{"compound": "substitutional chlorine impurity (Cl_O) in amorphous In-Ga-Zn-O of composition In:Ga:Zn = 10:1:1", "system": "O site, pre-defect bonds to In of 2.01/2.12/2.14 Å, E_F = E_C, vs. ½Cl2 and ½O2", "method": "HISS", "remark": "a learned potential made the glass; not checked against measurements; one site in one model; includes a lasting rearrangement of the glass", "formation energy at charge +1 [eV]": 1.34}